DFT-r2SCAN predicts that Zr6Cr3Ir2Pd in Cmmm (remark: without LO-TO splitting) has a highest zone-center phonon of 226 cm⁻¹.
DFT-r2SCAN predicts that Pd<sub>2</sub>LaCaSb<sub>2</sub> in P-3m1, no. 164 has an elastic constant C33 of 74.05 GPa, an elastic constant C44 of 29.45 GPa, a Poisson's ratio (Hill average) of 0.323, a longitudinal speed of sound in a polycrystal of 3.930 km/s, a transverse speed of sound in a polycrystal of 2.009 km/s and an elastic Debye temperature of 228.9 K.
DFT-r2SCAN predicts that ordered KSe<sub>0.5</sub>S<sub>0.5</sub> in P6<sub>3</sub>mc, no. 186 (under biaxial strain of +3% in the (0001) plane) has a lowest optical phonon at the zone centre (negative if imaginary) of 42.04 cm⁻¹, a mean electronic relative permittivity of 3.350 and a long-wavelength refractive index (mean over directions) of 1.830.
MS-B86bl predicts that TaFeIrZn in F-43m has a volume of 13.8 Å³ per atom.
PET-OMAD-S (machine-learned potential) gives Au2Ga2P2SbAs in P2 a bulk modulus of 72 GPa.
DFT-r2SCAN predicts that ZnLaMg in P-62m, no. 189 has an elastic constant C33 of 79.71 GPa, an elastic constant C44 of 32.77 GPa, a Poisson's ratio (Hill average) of 0.293, a longitudinal speed of sound in a polycrystal of 3.847 km/s, a transverse speed of sound in a polycrystal of 2.083 km/s and an elastic Debye temperature of 235.8 K.
DFT-PBEsol gives La<sub>2</sub>Mg in Cmcm, no. 63 a density of states within about 0.2 eV of the Fermi level of 1.107 states/eV per atom.
DFT (LDA) gives CsBrF<sub>6</sub> in R-3m, no. 166 (ε<sub>biax</sub> = +2.25% in the (11-20) plane, all other strains zero) an energy relative to the unstrained cell of 2.767 meV/atom and a mean in-plane stress, positive in tension of 1.125 GPa.
sX-LDA gives In<sub>7</sub>P<sub>4</sub>As<sub>3</sub> in R3m, no. 160 a computed smallest direct gap of 0.434 eV.
r2SCAN+rVV10 predicts that HfSSe in P2<sub>1</sub>/m, no. 11 has a computed band gap of 1.01 eV.
MACE-MPA-0 (machine-learned potential) gives HInSe<sub>2</sub> in R3m, no. 160 a formation energy of -0.30 eV per atom.
DFT-r2SCAN predicts that Ti<sub>2</sub>Zr<sub>2</sub>GeSi in P4mm, no. 99 (ε<sub>biax</sub> = +2% in the (001) plane, all other strains zero) has a lowest optical phonon at the zone centre (negative if imaginary) of 125.2 cm⁻¹.
vdW-DF2 gives Cu<sub>3</sub>Ca<sub>2</sub>Si in R-3m, no. 166 a formation energy of -0.27 eV per atom.
DFT-PBEsol predicts that CdHg<sub>4</sub>Se<sub>4</sub>Te in Imm2, no. 44 has a formation energy of -0.25 eV per atom.
LDA (VWN) gives Al<sub>2</sub>Hg in Fm-3m, no. 225 a computed band gap of 0.00 eV.
AM05 predicts that NbAlMg<sub>2</sub>O<sub>6</sub> in Fm-3m, no. 225 has an electron effective mass of 0.32 electron masses.